Computed values

HISS run on interstitial H in amorphous In-La oxide (In:La = 5:1) (remark: a learned potential made the glass; leaves out levels buried in the valence band) finished: site-to-site spread (SD) of the occupied H Kohn-Sham eigenvalue, charge state -1 = 0.32 eV
TASK on r2SCAN+rVV10 geometries run on shorted MIM capacitor with a wurtzite AlN(0001) dielectric and Pt(111) electrodes, 8 cation planes thick, fcc Pt strained to fit the film, abrupt single-domain model, with 1/3 N removed and 1/3 O added for each outermost cation at its top interface, polarized away from the top interface (remark: not checked against measurements; an electrode reconstructed) finished: out-of-plane electric field in the film (negative when opposite to the polarization) = 0.8 MV/cm
HSE06 ΔSCF on r2SCAN+rVV10 geometries run on AlN(10-10) with one NH2 on each surface Al atom and one H on each surface N atom, C atom (in C2H8AlN2; bonded to 2 H, C and Al) of the adsorbed product of the step N-AlEt2* + N2H4 → N-AlEt(NHNH2)* + C2H6 (earlier: AlEt3 monomer binds at N-H and loses Et as C2H6), coverage 1.08 per nm² (remark: its lab check passed, but had no case like this; the product may have lower forms) finished: C 1s BE (vs. E_vac of the adsorbate-free surface, one-point calibration to experiment) = 287.87 eV
r2SCAN on HSE06 geometries run on MgO, substitutional boron impurity at the magnesium site neighboring a substitutional fluorine impurity at the oxygen site, charge +1, spin 1/2, about Cs symmetry, nucleus: O with 1 B at 1.51 Å and 5 Mg at 2.09 to 2.46 Å, 1.51 Å from the atom with the most spin (remark: in a test radical the isotropic part was over 25% off the all-electron value) finished: isotropic ¹⁷O HFCC = -53.1 MHz, electron–nuclear dipolar coupling constant T for ¹⁷O (A∥ = A_iso + 2T) = -5.38 MHz
optB86b-vdW on r2SCAN geometries run on Ni3Si in Pm-3m, dissolved Cr, rich limits set by the pure elements or spontaneous vacancies, ignoring other compounds (remark: the same calculation in r2SCAN missed its lab check; this route is in doubt) finished: equilibrium activation energy for diffusion by the Ni vacancy mechanism, relative to its most stable site (Ni-rich limit) = 3.10 eV, equilibrium activation energy for diffusion by the Ni vacancy mechanism, relative to its most stable site (Si-rich limit) = 1.88 eV
PBEsol run on a single Mo adatom at an A step (with a square microfacet) of Zn(0001) (remark: the same calculation in r2SCAN+rVV10 missed its lab check on metal adatoms; the adatom is metastable, as it's lower once it enters or rearranges the surface; the adatom is partly embedded, or the surface buckles under it; probably depends on the cell's size; functionals disagree on its spin) finished: adsorption energy of the adatom attached to the step from the lower terrace, free-atom reference (negative = bound) = -4.432 eV
r2SCAN+rVV10 run on one Cl atom on free-standing graphene with a divacancy whose 4 rim atoms are replaced by O (remark: barely checked against measurements) finished: energy released on binding the free atom at its most stable site = 1.70 eV, adsorption energy vs ½ Cl2 at the lowest-energy site = -0.41 eV, energy relative to an adatom on the pristine sheet, at its deepest site = -0.81 eV
PBEsol run on F at the Σ13 (431)[-111] symmetric tilt grain boundary in fcc Cu, one solute atom per 0.98 nm² (remark: the same calculation in r2SCAN missed its lab check) finished: solute segregation energy to the lowest-energy site from a substitutional site in bulk Cu (negative if bound) = -1.27 eV